compound & case & functional & remark & result \\
\hline
Si–Si bond-breaking reaction of F⁻ with Si(OH)3-Si(GeH3)3, a cluster model for SiGe, in water & 3 extra explicit H2O, [etchant] = 1 M, associative pathway & ωB97M-V/C-PCM//B3LYP-D4 & this method missed its lab check; the change with temperature is unreliable & base-10 logarithm of the per-bond Eyring rate in s⁻¹ at 80 °C and an etchant concentration of 1 mol L⁻¹ 5.1 \\
aqueous cleavage of the Si-Si bond of SiH-Si at a corner of a ten-atom cage cut from silicon and capped with H, as on a (111) face (a cluster model of silicon) by water (helped by H3PO4) & 3 extra explicit H2O, [etchant] = 1 M, associative pathway & ωB97M-V/C-PCM//B3LYP-D4 & this method missed its lab check; the change with temperature is unreliable & base-10 logarithm of the per-bond Eyring rate in s⁻¹ at 80 °C and an etchant concentration of 1 mol L⁻¹ -13.7; base-10 logarithm of the per-bond Eyring rate in s⁻¹ at 160 °C and an etchant concentration of 1 mol L⁻¹ -10.5 \\
aqueous-phase Si–H bond scission in SiF3-H by water (aided by H3PO4) & 3 extra explicit H2O, [etchant] = 1 M, associative pathway & LC-ωPBE-D3(BJ)/SMD//B3LYP-D4 & this method missed its lab check; the change with temperature is unreliable & base-10 logarithm of the per-bond Eyring rate in s⁻¹ at 80 °C and an etchant concentration of 1 mol L⁻¹ 1.3; base-10 logarithm of the per-bond Eyring rate in s⁻¹ at 160 °C and an etchant concentration of 1 mol L⁻¹ 1.8 \\
the aqueous cleavage of the Ge-H bond of Ge(SiH3)3-H (a cluster model of SiGe) by HF2⁻ with NH4⁺ & 3 further explicit waters, etchant at 1 mol/L, its parts already together, direct path with no adduct & ωB97M-V/C-PCM//B3LYP-D4 & this method missed its lab check; the change with temperature is unreliable; ωB97M-V's barriers for Ge and SiGe are far above those from measured etch rates & common logarithm of the transition-state theory (TST) rate per bond per second with 1 molar pre-associated etchant at 80 °C -9.7 \\
Si–N bond cleavage by aqueous H2F3⁻ in the silicon nitride cluster model Si(NHSiH3)(NH2)2-NHSiH3 & 3 extra explicit H2O, [etchant] = 1 M, associative pathway & LC-ωPBE-D3(BJ)/SMD//B3LYP-D4 & this method missed its lab check; the change with temperature is unreliable; probably overstates the barrier, as another protonated group would leave first; ωB97M-V's Si-N barriers are far below those from measured etch rates & base-10 logarithm of the per-bond Eyring rate in s⁻¹ at 80 °C and an etchant concentration of 1 mol L⁻¹ 6.5 \\
aqueous reaction of water with the GaN model cluster GaCl2(H2O)-NHGa(OH)2(H2O) that breaks the Ga–N bond & microsolvated by 3 additional waters, hydrolysis in pure water & ωB97M-V/C-PCM//B3LYP-D4 & this method missed its lab check; the change with temperature is unreliable; the metal has fewer neighbors than in many solids, so may react far more easily than its film; the metal may hold too few waters; ωB97M-V's barriers on metals are below measured ones; forms with a further bridge, which can be much lower, were left out & decadic logarithm of the Eyring–Polanyi rate per bond in s⁻¹ at 80 °C in neat water 6.6; decadic logarithm of the Eyring–Polanyi rate per bond in s⁻¹ at 160 °C in neat water 6.1 \\
hydrolytic Si–O bond cleavage in the hafnium silicate cluster SiF3-OHf(OH)3 with aqueous H3O⁺ as the acid & 3 extra explicit H2O, [etchant] = 1 M, associative pathway & r2SCAN-D4/SMD//B3LYP-D4 & this method missed its lab check; the change with temperature is unreliable; the metal has fewer neighbors than in many solids, so may react far more easily than its film; the metal may hold too few waters; forms with a further bridge, which can be much lower, were left out & base-10 logarithm of the per-bond Eyring rate in s⁻¹ at 80 °C and an etchant concentration of 1 mol L⁻¹ 6.9; base-10 logarithm of the per-bond Eyring rate in s⁻¹ at 160 °C and an etchant concentration of 1 mol L⁻¹ 7.9 \\
aqueous reaction of water with the GeO2 model cluster Ge(OH)3-OGe(OH)3 that breaks the Ge–O bond & 1 M etchant, no further explicit water, direct path not via an adduct & PBE0-D3(BJ)/SMD//B3LYP-D4 & this method missed its lab check; the change with temperature is unreliable & decadic logarithm of the Eyring–Polanyi rate per bond in s⁻¹ at 80 °C in neat water -2.9; decadic logarithm of the Eyring–Polanyi rate per bond in s⁻¹ at 160 °C in neat water -1.0 \\
aqueous Si-Si bond oxidation with H2O2 as the oxidant in the Si(OH)3-Si(GeH3)3 cluster used to model SiGe & reactants plus 3 explicit H2O, etchant conc. 1 M, multistep oxidative route & PBE0-D3(BJ)/SMD//B3LYP-D4 & this method missed its lab check; the change with temperature is unreliable & base-10 logarithm of the per-bond Eyring rate in s⁻¹ at 80 °C and an etchant concentration of 1 mol L⁻¹ -1.2 \\
H2F3⁻ attack on a Si(OSiH3)2(OH)-OH cluster representing SiO2 with Si–O bond rupture in aqueous medium & 3 extra explicit H2O, [etchant] = 1 M, associative pathway & r2SCAN-D4/SMD//B3LYP-D4 & this method missed its lab check; the change with temperature is unreliable & base-10 logarithm of the per-bond Eyring rate in s⁻¹ at 80 °C and an etchant concentration of 1 mol L⁻¹ 4.4 \\
Si-O scission by H3PO4(aq) in Si(OH)3-OTi(OH)3 (Ti silicate cluster) & 3 extra explicit H2O, [etchant] = 1 M, associative pathway & ωB97M-V/C-PCM//B3LYP-D4 & this method missed its lab check; the change with temperature is unreliable; the metal has fewer neighbors than in many solids, so may react far more easily than its film; the metal may hold too few waters; forms with a further bridge, which can be much lower, were left out & base-10 logarithm of the per-bond Eyring rate in s⁻¹ at 80 °C and an etchant concentration of 1 mol L⁻¹ 3.2; base-10 logarithm of the per-bond Eyring rate in s⁻¹ at 160 °C and an etchant concentration of 1 mol L⁻¹ 4.0 \\
Si–N bond cleavage by aqueous H2PO4⁻ in the silicon nitride cluster model Si(OH)3-NHSi(OH)3 & 3 extra explicit H2O, [etchant] = 1 M, associative pathway & ωB97M-V/C-PCM//B3LYP-D4 & this method missed its lab check; the change with temperature is unreliable; ωB97M-V's Si-N barriers are far below those from measured etch rates & base-10 logarithm of the per-bond Eyring rate in s⁻¹ at 80 °C and an etchant concentration of 1 mol L⁻¹ 2.9; base-10 logarithm of the per-bond Eyring rate in s⁻¹ at 160 °C and an etchant concentration of 1 mol L⁻¹ 3.7 \\
aqueous cleavage of the Si-As bond of SiH2(OH)-AsH2 (a cluster model of arsenic-doped silicon) by water (helped by NH3) & 3 extra explicit H2O, [etchant] = 1 M, associative pathway & PBE0-D3(BJ)/SMD//B3LYP-D4 & this method missed its lab check; the change with temperature is unreliable & base-10 logarithm of the per-bond Eyring rate in s⁻¹ at 80 °C and an etchant concentration of 1 mol L⁻¹ 4.2 \\
B-O bond of BF2-OSi(OH)3 (model cluster of borosilicate glass) cleaved in water by HF with added HCl & 3 extra explicit H2O, [preassociated etchant] = 1 M, associative mechanism & ωB97M-V/C-PCM//B3LYP-D4 & this method missed its lab check; the change with temperature is unreliable; rough, as its top isn't a saddle & common logarithm of the transition-state theory (TST) rate per bond per second with 1 molar pre-associated etchant at 80 °C 5.0 \\
Si–Si bond breaking by HF attack on SiH2(SiH3)-SiH3 in water (cluster model for Si) & 6 extra explicit H2O, [etchant] = 1 M, associative pathway & ωB97M-V/C-PCM//B3LYP-D4 & this method missed its lab check; the change with temperature is unreliable & base-10 logarithm of the per-bond Eyring rate in s⁻¹ at 80 °C and an etchant concentration of 1 mol L⁻¹ -5.3 \\
Si–O scission (cluster: Si(CH3)F2-OSiH3, model for: low-k OSG, etchant: aq. HF2⁻) & 3 extra explicit H2O, [etchant] = 1 M, associative pathway & r2SCAN-D4/SMD//B3LYP-D4 & this method missed its lab check; the change with temperature is unreliable; the vibrations don't confirm a saddle & base-10 logarithm of the per-bond Eyring rate in s⁻¹ at 80 °C and an etchant concentration of 1 mol L⁻¹ 4.6 \\
aqueous cleavage of the Si-O bond of Si(OH)2-O in the ring Si(OH)2O(SiH2O)4 (a cluster model of SiO2) by HO2⁻ (keeping its O-O bond) & 3 extra explicit H2O, [etchant] = 1 M, associative pathway & LC-ωPBE-D3(BJ)/SMD//B3LYP-D4 & this method missed its lab check; the change with temperature is unreliable & base-10 logarithm of the per-bond Eyring rate in s⁻¹ at 80 °C and an etchant concentration of 1 mol L⁻¹ 4.0 \\
aqueous cleavage of the Ge-Si bond of Ge(OH)-Si at a corner of a ten-atom cage cut from silicon and capped with H, as on a (111) face, with Si elsewhere (a cluster model of SiGe) by OH⁻ & 3 extra explicit H2O, [etchant] = 1 M, associative pathway & ωB97M-V/C-PCM//B3LYP-D4 & this method missed its lab check; the change with temperature is unreliable; ωB97M-V's barriers for Ge and SiGe are far above those from measured etch rates & base-10 logarithm of the per-bond Eyring rate in s⁻¹ at 80 °C and an etchant concentration of 1 mol L⁻¹ -2.3 \\
HF2⁻ attack on a GaCl2(H2O)-OGa(OH)2(H2O) cluster representing Ga2O3 with Ga–O bond rupture in aqueous medium & plus 3 explicit H2O, etchant conc. 1 M, route beginning with attachment of the incoming group to the metal & PBE0-D3(BJ)/SMD//B3LYP-D4 & this method missed its lab check; the change with temperature is unreliable; another path, with a much lower barrier, may be taken instead; the metal has fewer neighbors than in many solids, so may react far more easily than its film; the metal may hold too few waters; ωB97M-V's barriers on metals are below measured ones; forms with a further bridge, which can be much lower, were left out & base-10 logarithm of the per-bond Eyring rate in s⁻¹ at 80 °C and an etchant concentration of 1 mol L⁻¹ 7.2 \\
NH3-assisted hydrolysis of the Al–N bond in the AlN cluster model Al(OH)2(H2O)-NHAl(OH)2(H2O) in aqueous solution & 3 additional explicit water molecules, 1 M etchant, hydrolysis & ωB97M-V/C-PCM//B3LYP-D4 & this method missed its lab check; the change with temperature is unreliable; the metal has fewer neighbors than in many solids, so may react far more easily than its film; the metal may hold too few waters; ωB97M-V's barriers on metals are below measured ones; forms with a further bridge, which can be much lower, were left out & base-10 logarithm of the per-bond Eyring rate in s⁻¹ at 80 °C and an etchant concentration of 1 mol L⁻¹ 7.4 \\
reaction of HCl with NbO(OH)2–ONbO(OH)2 (model compound for Nb2O5) that cleaves the Nb–O linkage in aqueous solution & with 3 extra waters treated explicitly, 1 mol L⁻¹ preassembled etchant, metal first coordinates the incoming group & LC-ωPBE-D3(BJ)/SMD//B3LYP-D4 & this method missed its lab check; the change with temperature is unreliable; the metal has fewer neighbors than in many solids, so may react far more easily than its film; the metal may hold too few waters; ωB97M-V's barriers on metals are below measured ones; forms with a further bridge, which can be much lower, were left out & common logarithm of the transition-state theory (TST) rate per bond per second with 1 molar pre-associated etchant at 80 °C 7.7 \\
the aqueous cleavage of the Si-O bond of Si(OH)3-OGe(OH)3 (a cluster model of SiGe's oxide) by HF with H3PO4 & 3 further explicit waters, etchant at 1 mol/L, its parts already together, associative path & r2SCAN-D4/SMD//B3LYP-D4 & this method missed its lab check; the change with temperature is unreliable & common logarithm of the transition-state theory (TST) rate per bond per second with 1 molar pre-associated etchant at 80 °C 4.6; common logarithm of the transition-state theory (TST) rate per bond per second with 1 molar pre-associated etchant at 160 °C 3.7 \\
cleavage of the Si–H bond in the SiH(GeH3)(OH)–H cluster model of SiGe by HF2⁻ in aqueous solution & 3 extra explicit H2O, [etchant] = 1 M, associative pathway & ωB97M-V/C-PCM//B3LYP-D4 & this method missed its lab check; the change with temperature is unreliable & base-10 logarithm of the per-bond Eyring rate in s⁻¹ at 80 °C and an etchant concentration of 1 mol L⁻¹ 3.2 \\
the aqueous cleavage of the Ti-O bond of Ti(OH)2F-OTi(OH)3 (a cluster model of TiO2) by acid hydrolysis with H3O⁺ & 3 further explicit waters, etchant at 1 mol/L, hydrolysis & r2SCAN-D4/SMD//B3LYP-D4 & this method missed its lab check; the change with temperature is unreliable; the metal has fewer neighbors than in many solids, so may react far more easily than its film; the metal may hold too few waters; ωB97M-V's barriers on metals are below measured ones; forms with a further bridge, which can be much lower, were left out & base-10 logarithm of the per-bond Eyring rate in s⁻¹ at 80 °C and an etchant concentration of 1 mol L⁻¹ 4.7; base-10 logarithm of the per-bond Eyring rate in s⁻¹ at 160 °C and an etchant concentration of 1 mol L⁻¹ 6.2 \\